When the (11-20) CoNiCuAl2 surface (space group P3m1) (5.9 Å thin film) is calculated with r2SCAN, the surface energy γ is 1.77 J m-2.

When the (110) Hf4C3N surface (space group P4/mmm) (11.4 Å thin film) is calculated with rev-vdW-DF2 (remark: doubtful: it includes the strain energy of another functional's geometry), the surface energy γ is 2.12 J m-2.

When the (010) Cd4ZnS3Se2 surface (space group Cm) (8.2 Å thin film) is calculated with HSE06, the surface energy γ is 0.34 J m-2.

We ran HSE06 on the (110) NaTl2AlF6 surface (space group Fm-3m) (5.9 Å thin film) and found that its surface energy γ is 0.29 J m-2.

We ran HSE06 on the (110) Ba2Zr3O8 surface (space group C2/m) (5.7 Å thin film) and found that its surface energy γ is 0.85 J m-2.

We ran SevenNet-l3i5 (machine-learned potential) on the (11-20) Co2Ag2Cu surface (space group R3m) (4.0 Å thin film) and found that its surface energy γ is 1.33 J m-2.

We ran PBEsol on the (001) Zr3CoSi2 surface (space group Pnma) (10.3 Å thin film) and found that its surface energy γ is 1.97 J m-2.

We ran vdW-DF2 on the (010) surface of YAgSnTe3 (space group P21/m) (8.5 Å film) (remark: doubtful: it includes the strain energy of another functional's geometry) and found that its surface energy γ is 0.28 J m-2.

When the (010) CuZnGaSe3 surface (space group Cm) (4.0 Å thin film) is calculated with r2SCAN, the surface energy γ is 0.33 J m-2.

When the (010) AcLaS4 surface (space group Cm) (12.9 Å thin film) is calculated with vdW-DF-cx (remark: doubtful: it includes the strain energy of another functional's geometry), the surface energy γ is 0.75 J m-2.

When the (110) NiSnSb surface (space group Pmn21) (8.7 Å thin film) is calculated with HSE06 (remark: doubtful: it includes the strain energy of another functional's geometry), the surface energy γ is 0.75 J m-2.

We ran PBEsol on the (11-20) Y2SnC surface (space group P63/mmc) (9.0 Å thin film) and found that its surface energy γ is 1.31 J m-2.

We ran MACE-MPA-0 (machine-learned potential) on the (001) Ca3VN3 surface (space group Cmcm) (10.0 Å thin film) and found that its surface energy γ is 0.67 J m-2.

When the (10-10) surface of TiIrP (space group P-62m) (16.1 Å film) is calculated with PET-OMat-S (machine-learned potential), the surface energy γ is 2.04 J m-2.

When the (001) CaGeO3 surface (space group C2/c) (10.7 Å thin film) is calculated with SevenNet-0 (machine-learned potential), the surface energy γ is 0.74 J m-2.

We ran r2SCAN on the (010) Mg2Cd2S3Se surface (space group Cm) (4.1 Å thin film) and found that its surface energy γ is 0.44 J m-2.

When the (11-20) Pt2NiSi4 surface (space group R-3m) (9.4 Å thin film) is calculated with HSE06 (remark: doubtful: it includes the strain energy of another functional's geometry), the surface energy γ is 1.37 J m-2.

We ran r2SCAN on the (110) Zr5Fe4Co surface (space group P4/mmm) (6.6 Å thin film) and found that its surface energy γ is 1.91 J m-2.

When the (10-10) surface of Pd4Cu3Al2 (space group P-3m1) (10.9 Å film) is calculated with PBEsol, the surface energy γ is 1.94 J m-2.

We ran PBEsol on the (100) surface of Zr2Co2Au (space group P4/mbm) (10.4 Å film) and found that its surface energy γ is 2.16 J m-2.

When the (10-11) Y4Ir2Pd surface (space group R-3m) (4.1 Å thin film) is calculated with r2SCAN, the surface energy γ is 1.23 J m-2.

When the (100) SrZnO2 surface (space group Pnma) (8.7 Å thin film) is calculated with PBEsol (remark: doubtful: the cells may differ in a second way, such as a distortion that only some of them made, so their differences needn't come from the stated change), the surface energy γ is 1.07 J m-2.

We ran PBEsol on the (001) Ti2NbIn surface (space group Cmcm) (9.4 Å thin film) and found that its surface energy γ is 1.97 J m-2.

We ran HSE06 on the (11-20) surface of BaCa2Zn2Ga2 (space group R-3m) (9.1 Å film) (remark: doubtful: it includes the strain energy of another functional's geometry) and found that its surface energy γ is 0.77 J m-2.

When the (11-20) AlB2-type TbB2 surface (8.0 Å thin film) is calculated with PBEsol, the surface energy γ is 2.38 J m-2.

When the (100) TaMoO4 surface (space group Cmmm) (13.9 Å thin film) is calculated with BEEF-vdW (remark: doubtful: it includes the strain energy of another functional's geometry), the surface energy γ is 0.83 J m-2.

We ran LDA on the (110) Mg3PdAu surface (space group Cmcm) (9.0 Å thin film) (remark: doubtful: it includes the strain energy of another functional's geometry) and found that its surface energy γ is 1.33 J m-2.

When the (10-11) Pd2Te3 surface (space group R-3c) (8.6 Å thin film) is calculated with r2SCAN (remark: doubtful: it includes the strain energy of another functional's geometry), the surface energy γ is 0.49 J m-2.

When the (10-10) IrCo4Pt surface (space group P-3m1) (9.0 Å thin film) is calculated with PET-OMat-S (machine-learned potential), the surface energy γ is 2.24 J m-2.

When the (101) Ti5Se4 surface (space group I4/m) (12.9 Å thin film) is calculated with r2SCAN, the surface energy γ is 1.41 J m-2.

We ran r2SCAN on the (110) KVCl6 surface (space group F-43m) (10.2 Å thin film) and found that its surface energy γ is 0.06 J m-2.

When the (001) Ti2IrGe2 surface (space group C2/m) (8.4 Å thin film) is calculated with HISS (remark: doubtful: it includes the strain energy of another functional's geometry), the surface energy γ is 1.49 J m-2.